Relaxed structures from a DFT study of (CH3)2NNH2 adsorbed on Ir(111) precovered with 2.9 PF3 per nm²

They can include metastable forms and reference structures, such as a clean host or a free molecule. Learned potentials proposed many of the starting structures, and made any amorphous part.

A slab (C2F9H8Ir96N2P3), relaxed in rev-vdW-DF2 with the first 64 atoms held:
120
Lattice="10.9144 0 0 -5.4572 9.4522 0 0 0 27.5" pbc="T T F"
Ir 1.364 0.788 6
Ir 4.093 0.788 6
Ir 6.822 0.788 6
Ir 9.55 0.788 6
Ir 0 3.151 6
Ir 2.729 3.151 6
Ir 5.457 3.151 6
Ir 8.186 3.151 6
Ir -1.364 5.514 6
Ir 1.364 5.514 6
Ir 4.093 5.514 6
Ir 6.822 5.514 6
Ir -2.729 7.877 6
Ir 0 7.877 6
Ir 2.729 7.877 6
Ir 5.457 7.877 6
Ir 0 0 8.228
Ir 2.729 0 8.228
Ir 5.457 0 8.228
Ir 8.186 0 8.228
Ir -1.364 2.363 8.228
Ir 1.364 2.363 8.228
Ir 4.093 2.363 8.228
Ir 6.822 2.363 8.228
Ir -2.729 4.726 8.228
Ir 0 4.726 8.228
Ir 2.729 4.726 8.228
Ir 5.457 4.726 8.228
Ir -4.093 7.089 8.228
Ir -1.364 7.089 8.228
Ir 1.364 7.089 8.228
Ir 4.093 7.089 8.228
Ir 0 1.575 10.456
Ir 2.729 1.575 10.456
Ir 5.457 1.575 10.456
Ir 8.186 1.575 10.456
Ir -1.364 3.938 10.456
Ir 1.364 3.938 10.456
Ir 4.093 3.938 10.456
Ir 6.822 3.938 10.456
Ir -2.729 6.301 10.456
Ir 0 6.301 10.456
Ir 2.729 6.301 10.456
Ir 5.457 6.301 10.456
Ir -4.093 8.665 10.456
Ir -1.364 8.665 10.456
Ir 1.364 8.665 10.456
Ir 4.093 8.665 10.456
Ir 1.364 0.788 12.684
Ir 4.093 0.788 12.684
Ir 6.822 0.788 12.684
Ir 9.55 0.788 12.684
Ir 0 3.151 12.684
Ir 2.729 3.151 12.684
Ir 5.457 3.151 12.684
Ir 8.186 3.151 12.684
Ir -1.364 5.514 12.684
Ir 1.364 5.514 12.684
Ir 4.093 5.514 12.684
Ir 6.822 5.514 12.684
Ir -2.729 7.877 12.684
Ir 0 7.877 12.684
Ir 2.729 7.877 12.684
Ir 5.457 7.877 12.684
Ir 2.736 0.001 14.906
Ir 5.47 0.011 14.903
Ir 8.187 0.009 14.917
Ir 1.381 2.353 14.929
Ir 4.102 2.369 14.894
Ir 9.548 2.356 14.907
Ir 0.002 4.735 14.906
Ir 2.733 4.73 14.874
Ir 5.469 4.733 14.905
Ir 8.189 4.712 14.88
Ir -1.353 7.078 14.897
Ir 1.359 7.087 14.912
Ir 4.103 7.087 14.911
Ir 6.815 7.075 14.908
Ir 5.457 9.446 14.882
Ir 6.826 2.343 14.956
Ir 4.082 3.967 17.046
Ir -1.361 8.632 17.041
Ir 0.032 1.56 17.073
Ir -1.361 3.944 17.064
Ir 1.381 3.926 17.057
Ir 6.849 3.939 17.07
Ir -2.716 6.284 17.064
Ir 2.738 6.288 17.061
Ir -4.092 8.667 17.058
Ir 1.374 8.656 17.071
Ir 4.116 8.655 17.065
Ir 2.732 1.569 17.174
Ir 5.433 1.567 17.157
Ir 8.218 1.568 17.336
Ir 0.015 6.288 17.317
Ir 5.478 6.293 17.319
N 4.821 1.567 19.221
N 3.324 1.564 19.32
P 8.535 1.564 19.448
P 5.455 6.237 19.452
P 0.003 6.352 19.451
H -2.191 8.911 19.544
H 3.26 3.668 19.56
H 5.18 0.735 19.711
H 5.178 2.405 19.699
H 1.806 0.329 20.071
C 2.902 0.354 20.069
H 1.8 2.789 20.076
C 2.897 2.767 20.077
F 9.246 0.351 20.174
F -1.556 2.713 20.159
F 5.779 4.875 20.218
F 0.327 7.715 20.215
F 0.984 5.441 20.296
F -1.313 6.015 20.26
F 4.135 6.57 20.256
F 6.431 7.152 20.299
F 7.281 1.628 20.444
H 3.29 0.395 21.102
H 3.283 2.72 21.11

A slab (C2F9H8Ir96N2P3), relaxed in rev-vdW-DF2 with the first 64 atoms held:
120
Lattice="10.9144 0 0 -5.4572 9.4522 0 0 0 27.5" pbc="T T F"
Ir 1.364 0.788 6
Ir 4.093 0.788 6
Ir 6.822 0.788 6
Ir 9.55 0.788 6
Ir 0 3.151 6
Ir 2.729 3.151 6
Ir 5.457 3.151 6
Ir 8.186 3.151 6
Ir -1.364 5.514 6
Ir 1.364 5.514 6
Ir 4.093 5.514 6
Ir 6.822 5.514 6
Ir -2.729 7.877 6
Ir 0 7.877 6
Ir 2.729 7.877 6
Ir 5.457 7.877 6
Ir 0 0 8.228
Ir 2.729 0 8.228
Ir 5.457 0 8.228
Ir 8.186 0 8.228
Ir -1.364 2.363 8.228
Ir 1.364 2.363 8.228
Ir 4.093 2.363 8.228
Ir 6.822 2.363 8.228
Ir -2.729 4.726 8.228
Ir 0 4.726 8.228
Ir 2.729 4.726 8.228
Ir 5.457 4.726 8.228
Ir -4.093 7.089 8.228
Ir -1.364 7.089 8.228
Ir 1.364 7.089 8.228
Ir 4.093 7.089 8.228
Ir 0 1.575 10.456
Ir 2.729 1.575 10.456
Ir 5.457 1.575 10.456
Ir 8.186 1.575 10.456
Ir -1.364 3.938 10.456
Ir 1.364 3.938 10.456
Ir 4.093 3.938 10.456
Ir 6.822 3.938 10.456
Ir -2.729 6.301 10.456
Ir 0 6.301 10.456
Ir 2.729 6.301 10.456
Ir 5.457 6.301 10.456
Ir -4.093 8.665 10.456
Ir -1.364 8.665 10.456
Ir 1.364 8.665 10.456
Ir 4.093 8.665 10.456
Ir 1.364 0.788 12.684
Ir 4.093 0.788 12.684
Ir 6.822 0.788 12.684
Ir 9.55 0.788 12.684
Ir 0 3.151 12.684
Ir 2.729 3.151 12.684
Ir 5.457 3.151 12.684
Ir 8.186 3.151 12.684
Ir -1.364 5.514 12.684
Ir 1.364 5.514 12.684
Ir 4.093 5.514 12.684
Ir 6.822 5.514 12.684
Ir -2.729 7.877 12.684
Ir 0 7.877 12.684
Ir 2.729 7.877 12.684
Ir 5.457 7.877 12.684
Ir 0.008 0.008 14.905
Ir 5.454 0.011 14.904
Ir 8.191 0.001 14.876
Ir 1.359 2.349 14.898
Ir -1.351 2.361 14.911
Ir 4.102 2.354 14.905
Ir 6.818 2.359 14.914
Ir -2.721 4.735 14.917
Ir 0.002 4.737 14.905
Ir 2.729 4.728 14.905
Ir 5.468 4.719 14.884
Ir -4.082 7.085 14.908
Ir 1.362 7.095 14.894
Ir 4.083 7.077 14.925
Ir -2.721 9.439 14.882
Ir -1.356 7.071 14.953
Ir 1.381 3.905 17.043
Ir 1.39 8.687 17.041
Ir 2.74 1.557 17.061
Ir 8.204 1.561 17.064
Ir -1.349 3.92 17.065
Ir 4.111 3.939 17.059
Ir 6.82 3.941 17.071
Ir 5.453 6.288 17.066
Ir -4.075 8.657 17.069
Ir -1.366 8.678 17.07
Ir 4.095 8.655 17.059
Ir 0.054 6.291 17.166
Ir 2.749 6.297 17.173
Ir 0.011 1.557 17.321
Ir 5.467 1.572 17.317
Ir -2.73 6.29 17.32
N 0.661 6.293 19.234
N 2.164 6.289 19.326
P -2.824 6.285 19.448
P 0.002 1.544 19.456
P 5.455 1.591 19.452
H 2.224 4.183 19.546
H 2.239 8.393 19.566
H 0.308 5.459 19.726
H 0.313 7.137 19.711
C 2.588 5.078 20.071
H 3.686 5.057 20.07
C 2.598 7.491 20.081
H 3.695 7.504 20.078
F 6.725 6.32 20.244
F 5.519 0.222 20.266
F 1.154 0.82 20.261
F 9.705 0.911 20.256
F 4.235 2.209 20.251
F 6.597 2.328 20.257
F 0.052 2.913 20.269
F -2.161 5.09 20.264
F -2.1 7.442 20.269
H 2.204 5.115 21.105
H 2.215 7.447 21.116

A slab (C2F9H8Ir96N2P3), relaxed in rev-vdW-DF2 with the first 64 atoms held:
120
Lattice="10.9144 0 0 -5.4572 9.4522 0 0 0 27.5" pbc="T T F"
Ir 1.364 0.788 6
Ir 4.093 0.788 6
Ir 6.822 0.788 6
Ir 9.55 0.788 6
Ir 0 3.151 6
Ir 2.729 3.151 6
Ir 5.457 3.151 6
Ir 8.186 3.151 6
Ir -1.364 5.514 6
Ir 1.364 5.514 6
Ir 4.093 5.514 6
Ir 6.822 5.514 6
Ir -2.729 7.877 6
Ir 0 7.877 6
Ir 2.729 7.877 6
Ir 5.457 7.877 6
Ir 0 0 8.228
Ir 2.729 0 8.228
Ir 5.457 0 8.228
Ir 8.186 0 8.228
Ir -1.364 2.363 8.228
Ir 1.364 2.363 8.228
Ir 4.093 2.363 8.228
Ir 6.822 2.363 8.228
Ir -2.729 4.726 8.228
Ir 0 4.726 8.228
Ir 2.729 4.726 8.228
Ir 5.457 4.726 8.228
Ir -4.093 7.089 8.228
Ir -1.364 7.089 8.228
Ir 1.364 7.089 8.228
Ir 4.093 7.089 8.228
Ir 0 1.575 10.456
Ir 2.729 1.575 10.456
Ir 5.457 1.575 10.456
Ir 8.186 1.575 10.456
Ir -1.364 3.938 10.456
Ir 1.364 3.938 10.456
Ir 4.093 3.938 10.456
Ir 6.822 3.938 10.456
Ir -2.729 6.301 10.456
Ir 0 6.301 10.456
Ir 2.729 6.301 10.456
Ir 5.457 6.301 10.456
Ir -4.093 8.665 10.456
Ir -1.364 8.665 10.456
Ir 1.364 8.665 10.456
Ir 4.093 8.665 10.456
Ir 1.364 0.788 12.684
Ir 4.093 0.788 12.684
Ir 6.822 0.788 12.684
Ir 9.55 0.788 12.684
Ir 0 3.151 12.684
Ir 2.729 3.151 12.684
Ir 5.457 3.151 12.684
Ir 8.186 3.151 12.684
Ir -1.364 5.514 12.684
Ir 1.364 5.514 12.684
Ir 4.093 5.514 12.684
Ir 6.822 5.514 12.684
Ir -2.729 7.877 12.684
Ir 0 7.877 12.684
Ir 2.729 7.877 12.684
Ir 5.457 7.877 12.684
Ir 4.107 2.349 14.902
Ir -1.352 2.357 14.875
Ir 1.373 2.369 14.913
Ir 6.828 2.353 14.894
Ir 0.014 4.721 14.906
Ir 2.72 4.722 14.898
Ir 5.462 4.72 14.905
Ir 8.176 4.715 14.927
Ir -4.087 7.091 14.882
Ir -1.359 7.096 14.903
Ir 1.364 7.092 14.881
Ir 4.093 7.101 14.908
Ir -2.714 9.45 14.916
Ir 2.733 9.439 14.903
Ir 5.455 9.444 14.911
Ir 5.446 0.005 14.961
Ir 8.236 1.565 17.043
Ir 4.091 3.955 17.044
Ir 0.004 1.579 17.062
Ir 2.737 1.566 17.071
Ir -1.358 3.932 17.056
Ir -2.738 6.288 17.074
Ir 0.024 6.29 17.061
Ir 2.73 6.303 17.064
Ir 5.482 6.294 17.057
Ir -4.082 8.647 17.062
Ir 1.382 8.64 17.074
Ir 5.479 1.604 17.156
Ir 6.843 3.935 17.171
Ir 1.373 3.93 17.317
Ir -1.356 8.64 17.333
Ir 4.108 8.65 17.318
N 5.795 2.129 19.223
N 6.546 3.424 19.32
P -1.519 8.367 19.446
P 1.44 3.909 19.451
H 4.757 4.534 19.549
P 4.067 8.697 19.452
H 8.396 2.418 19.556
H 6.344 1.399 19.697
H 4.898 2.234 19.715
C 7.803 3.187 20.073
H 8.377 4.122 20.069
C 5.716 4.397 20.072
H 6.247 5.358 20.072
F 2.47 2.955 20.212
F -0.991 7.052 20.15
F -2.918 8.421 20.183
F 2.728 9.099 20.219
F 10.476 0.221 20.253
F 0.168 3.502 20.3
F 1.798 5.22 20.259
F 4.371 7.395 20.298
F -0.779 9.384 20.439
H 7.572 2.879 21.108
H 5.56 4.042 21.105

A slab (C2F9H8Ir96N2P3), relaxed in rev-vdW-DF2 with the first 64 atoms held:
120
Lattice="10.9144 0 0 -5.4572 9.4522 0 0 0 27.5" pbc="T T F"
Ir 1.364 0.788 6
Ir 4.093 0.788 6
Ir 6.822 0.788 6
Ir 9.55 0.788 6
Ir 0 3.151 6
Ir 2.729 3.151 6
Ir 5.457 3.151 6
Ir 8.186 3.151 6
Ir -1.364 5.514 6
Ir 1.364 5.514 6
Ir 4.093 5.514 6
Ir 6.822 5.514 6
Ir -2.729 7.877 6
Ir 0 7.877 6
Ir 2.729 7.877 6
Ir 5.457 7.877 6
Ir 0 0 8.228
Ir 2.729 0 8.228
Ir 5.457 0 8.228
Ir 8.186 0 8.228
Ir -1.364 2.363 8.228
Ir 1.364 2.363 8.228
Ir 4.093 2.363 8.228
Ir 6.822 2.363 8.228
Ir -2.729 4.726 8.228
Ir 0 4.726 8.228
Ir 2.729 4.726 8.228
Ir 5.457 4.726 8.228
Ir -4.093 7.089 8.228
Ir -1.364 7.089 8.228
Ir 1.364 7.089 8.228
Ir 4.093 7.089 8.228
Ir 0 1.575 10.456
Ir 2.729 1.575 10.456
Ir 5.457 1.575 10.456
Ir 8.186 1.575 10.456
Ir -1.364 3.938 10.456
Ir 1.364 3.938 10.456
Ir 4.093 3.938 10.456
Ir 6.822 3.938 10.456
Ir -2.729 6.301 10.456
Ir 0 6.301 10.456
Ir 2.729 6.301 10.456
Ir 5.457 6.301 10.456
Ir -4.093 8.665 10.456
Ir -1.364 8.665 10.456
Ir 1.364 8.665 10.456
Ir 4.093 8.665 10.456
Ir 1.364 0.788 12.684
Ir 4.093 0.788 12.684
Ir 6.822 0.788 12.684
Ir 9.55 0.788 12.684
Ir 0 3.151 12.684
Ir 2.729 3.151 12.684
Ir 5.457 3.151 12.684
Ir 8.186 3.151 12.684
Ir -1.364 5.514 12.684
Ir 1.364 5.514 12.684
Ir 4.093 5.514 12.684
Ir 6.822 5.514 12.684
Ir -2.729 7.877 12.684
Ir 0 7.877 12.684
Ir 2.729 7.877 12.684
Ir 5.457 7.877 12.684
Ir 0.005 0 14.882
Ir 2.737 0.009 14.907
Ir 8.189 0.008 14.912
Ir 1.374 2.357 14.913
Ir 4.089 2.353 14.91
Ir 6.831 2.354 14.91
Ir 9.547 2.356 14.914
Ir -2.719 4.721 14.881
Ir 0.004 4.733 14.913
Ir 2.732 4.722 14.88
Ir 5.463 4.729 14.915
Ir -1.352 7.086 14.91
Ir 1.358 7.084 14.909
Ir 4.102 7.083 14.919
Ir 6.82 7.085 14.916
Ir 0.007 9.449 14.882
Ir 0.018 1.559 17.066
Ir 5.475 1.561 17.066
Ir -1.367 3.937 17.067
Ir 1.383 3.937 17.064
Ir 4.096 3.943 17.06
Ir 6.834 3.942 17.061
Ir -2.719 6.288 17.059
Ir 2.75 6.287 17.062
Ir -4.097 8.658 17.062
Ir -1.348 8.663 17.064
Ir 1.363 8.662 17.069
Ir 4.115 8.652 17.065
Ir 5.474 6.289 17.243
Ir 2.744 1.568 17.315
Ir 8.199 1.569 17.314
Ir 0.014 6.295 17.313
P 2.745 1.589 19.457
P 8.208 1.562 19.456
P -0.002 6.304 19.455
N 5.436 6.363 19.497
H 3.817 7.543 19.623
H 5.253 8.357 19.628
H 3.682 5.19 19.717
H -3.572 7.27 19.7
H 5.228 4.28 19.774
H 7.332 5.477 19.779
N 4.768 7.537 20.027
C 4.716 5.199 20.085
C 6.806 6.391 20.081
F 7.557 0.355 20.239
F 4.113 1.529 20.244
F 9.582 1.579 20.234
F 2.128 2.817 20.234
F -0.617 5.083 20.243
F -0.769 7.445 20.234
F 2.002 0.45 20.264
F 7.507 2.726 20.263
F 1.357 6.397 20.259
H 4.722 5.299 21.182
H 6.721 6.449 21.177

A slab (C2F9H8Ir96N2P3), relaxed in rev-vdW-DF2 with the first 64 atoms held:
120
Lattice="10.9144 0 0 -5.4572 9.4522 0 0 0 27.5" pbc="T T F"
Ir 1.364 0.788 6
Ir 4.093 0.788 6
Ir 6.822 0.788 6
Ir 9.55 0.788 6
Ir 0 3.151 6
Ir 2.729 3.151 6
Ir 5.457 3.151 6
Ir 8.186 3.151 6
Ir -1.364 5.514 6
Ir 1.364 5.514 6
Ir 4.093 5.514 6
Ir 6.822 5.514 6
Ir -2.729 7.877 6
Ir 0 7.877 6
Ir 2.729 7.877 6
Ir 5.457 7.877 6
Ir 0 0 8.228
Ir 2.729 0 8.228
Ir 5.457 0 8.228
Ir 8.186 0 8.228
Ir -1.364 2.363 8.228
Ir 1.364 2.363 8.228
Ir 4.093 2.363 8.228
Ir 6.822 2.363 8.228
Ir -2.729 4.726 8.228
Ir 0 4.726 8.228
Ir 2.729 4.726 8.228
Ir 5.457 4.726 8.228
Ir -4.093 7.089 8.228
Ir -1.364 7.089 8.228
Ir 1.364 7.089 8.228
Ir 4.093 7.089 8.228
Ir 0 1.575 10.456
Ir 2.729 1.575 10.456
Ir 5.457 1.575 10.456
Ir 8.186 1.575 10.456
Ir -1.364 3.938 10.456
Ir 1.364 3.938 10.456
Ir 4.093 3.938 10.456
Ir 6.822 3.938 10.456
Ir -2.729 6.301 10.456
Ir 0 6.301 10.456
Ir 2.729 6.301 10.456
Ir 5.457 6.301 10.456
Ir -4.093 8.665 10.456
Ir -1.364 8.665 10.456
Ir 1.364 8.665 10.456
Ir 4.093 8.665 10.456
Ir 1.364 0.788 12.684
Ir 4.093 0.788 12.684
Ir 6.822 0.788 12.684
Ir 9.55 0.788 12.684
Ir 0 3.151 12.684
Ir 2.729 3.151 12.684
Ir 5.457 3.151 12.684
Ir 8.186 3.151 12.684
Ir -1.364 5.514 12.684
Ir 1.364 5.514 12.684
Ir 4.093 5.514 12.684
Ir 6.822 5.514 12.684
Ir -2.729 7.877 12.684
Ir 0 7.877 12.684
Ir 2.729 7.877 12.684
Ir 5.457 7.877 12.684
Ir 0.004 0.003 14.911
Ir -1.349 2.354 14.909
Ir 1.356 2.353 14.909
Ir 4.093 2.361 14.89
Ir 6.829 2.38 14.923
Ir 0.009 4.725 14.884
Ir 2.729 4.743 14.904
Ir 5.452 4.727 14.894
Ir 8.182 4.721 14.899
Ir -1.354 7.107 14.893
Ir 1.377 7.09 14.898
Ir 6.814 7.085 14.907
Ir -2.723 9.445 14.9
Ir -0.005 9.441 14.902
Ir 2.738 9.442 14.895
Ir 4.101 7.069 14.958
Ir 4.077 3.906 17.049
Ir -2.683 6.302 17.028
Ir 2.749 1.589 17.059
Ir 5.473 1.577 17.057
Ir 8.181 1.563 17.07
Ir -1.343 3.946 17.061
Ir 1.367 3.939 17.059
Ir -0.007 6.282 17.054
Ir -4.083 8.646 17.062
Ir 1.385 8.685 17.066
Ir 4.096 8.672 17.075
Ir 6.837 3.926 17.17
Ir 5.494 6.276 17.169
Ir 0.006 1.569 17.31
Ir 2.717 6.299 17.34
Ir -1.355 8.674 17.317
N 5.951 5.813 19.225
N 6.591 4.456 19.317
P 0.027 1.489 19.448
P 2.398 6.398 19.446
P -1.423 8.807 19.448
H 4.703 3.506 19.539
H -2.383 5.27 19.57
H 6.636 6.505 19.56
H 5.131 5.819 19.847
H 6.124 2.545 20.029
C 5.676 3.546 20.052
H 8.315 3.589 20.132
C 7.852 4.581 20.092
F 1.032 5.994 20.128
F 0.535 0.192 20.203
F 3.521 0.672 20.162
F 2.631 7.748 20.235
F 9.59 1.642 20.268
F 0.865 2.539 20.28
F -2.327 7.792 20.288
F -0.116 8.642 20.317
F 3.314 5.506 20.431
H 5.554 3.892 21.093
H 7.631 4.942 21.111

A slab (F9Ir96P3), relaxed in rev-vdW-DF2 with the first 64 atoms held:
108
Lattice="10.9144 0 0 -5.4572 9.4522 0 0 0 27.5" pbc="T T F"
Ir 1.364 0.788 6
Ir 4.093 0.788 6
Ir 6.822 0.788 6
Ir 9.55 0.788 6
Ir 0 3.151 6
Ir 2.729 3.151 6
Ir 5.457 3.151 6
Ir 8.186 3.151 6
Ir -1.364 5.514 6
Ir 1.364 5.514 6
Ir 4.093 5.514 6
Ir 6.822 5.514 6
Ir -2.729 7.877 6
Ir 0 7.877 6
Ir 2.729 7.877 6
Ir 5.457 7.877 6
Ir 0 0 8.228
Ir 2.729 0 8.228
Ir 5.457 0 8.228
Ir 8.186 0 8.228
Ir -1.364 2.363 8.228
Ir 1.364 2.363 8.228
Ir 4.093 2.363 8.228
Ir 6.822 2.363 8.228
Ir -2.729 4.726 8.228
Ir 0 4.726 8.228
Ir 2.729 4.726 8.228
Ir 5.457 4.726 8.228
Ir -4.093 7.089 8.228
Ir -1.364 7.089 8.228
Ir 1.364 7.089 8.228
Ir 4.093 7.089 8.228
Ir 0 1.575 10.456
Ir 2.729 1.575 10.456
Ir 5.457 1.575 10.456
Ir 8.186 1.575 10.456
Ir -1.364 3.938 10.456
Ir 1.364 3.938 10.456
Ir 4.093 3.938 10.456
Ir 6.822 3.938 10.456
Ir -2.729 6.301 10.456
Ir 0 6.301 10.456
Ir 2.729 6.301 10.456
Ir 5.457 6.301 10.456
Ir -4.093 8.665 10.456
Ir -1.364 8.665 10.456
Ir 1.364 8.665 10.456
Ir 4.093 8.665 10.456
Ir 1.364 0.788 12.684
Ir 4.093 0.788 12.684
Ir 6.822 0.788 12.684
Ir 9.55 0.788 12.684
Ir 0 3.151 12.684
Ir 2.729 3.151 12.684
Ir 5.457 3.151 12.684
Ir 8.186 3.151 12.684
Ir -1.364 5.514 12.684
Ir 1.364 5.514 12.684
Ir 4.093 5.514 12.684
Ir 6.822 5.514 12.684
Ir -2.729 7.877 12.684
Ir 0 7.877 12.684
Ir 2.729 7.877 12.684
Ir 5.457 7.877 12.684
Ir 8.19 0.005 14.916
Ir 1.359 2.366 14.899
Ir 4.106 2.367 14.896
Ir 6.837 2.36 14.912
Ir 9.544 2.357 14.913
Ir -2.722 4.722 14.886
Ir 0.002 4.735 14.912
Ir 2.734 4.732 14.887
Ir 5.465 4.737 14.914
Ir -1.354 7.078 14.913
Ir 1.362 7.083 14.916
Ir 4.102 7.084 14.916
Ir 6.816 7.076 14.914
Ir -2.725 9.439 14.896
Ir 0.013 9.444 14.888
Ir 5.455 9.445 14.887
Ir 0.038 1.566 17.073
Ir 2.745 1.566 17.075
Ir 5.445 1.566 17.068
Ir -1.359 3.939 17.071
Ir 1.392 3.908 17.069
Ir 4.087 3.918 17.074
Ir 6.842 3.929 17.069
Ir -2.716 6.288 17.069
Ir 2.741 6.285 17.068
Ir -4.077 8.681 17.069
Ir -1.361 8.678 17.073
Ir 1.363 8.668 17.068
Ir 4.117 8.658 17.068
Ir 8.202 1.567 17.304
Ir 0.013 6.294 17.304
Ir 5.472 6.291 17.303
P 8.206 1.563 19.458
P 0.017 6.296 19.458
P 5.47 6.289 19.458
F 8.87 0.36 20.222
F 6.839 1.588 20.231
F 8.918 2.735 20.225
F 0.711 5.116 20.227
F 6.107 5.073 20.223
F -1.353 6.287 20.228
F 4.1 6.342 20.226
F 6.202 7.445 20.228
F 0.695 7.49 20.223
